Simulation summary

In interstitial in a-La2Si2O7, charge state +1, ground-state site in each structural model, averaged over models by r²SCAN (remark: this method missed its lab check; a learned potential made the glass) => first-neighbour distance of the In atom 2.24 Å
BAs [F-43m], In on B's site at the As core of the 30° Shockley partial, Burgers vector 1/6⟨112⟩, line along ⟨110⟩, glide plane (111), core structure: glide set, with its core atoms paired along the line, one defect per 13.5 Å of line by r²SCAN => In nearest-neighbour distance at the dislocation core (q = 0) 2.43 Å, Löwdin charge on In at the dislocation core in charge state 0 0.16 e, separation between the most favourable binding site and the centre of the dislocation core in charge state 0 2.7 Å, Voronoi excess volume, before segregation, of its most favourable core site at charge 0 6.0 %